DFT results

Within r²SCAN, the interfacial fluorine interstitial in coincidence-matched NiSi2(111)/3C-SiC(111) with Si termination on both slabs (one solute atom per 1.13 nm², matched at 9:13 surface cells, rotated by 13.9°, SiC strained by 2.9% and 2.9%) (remark: not checked against measurements; an idealized interface, with no sites tried inside the SiC; the conductor would break within itself first; includes a transfer of charge that parted faces wouldn't have) is found to have a free-surface segregation energy (interstitial, bulk NiSi2 reference, solute on the SiC fracture face, negative = binding) of -5.37 eV.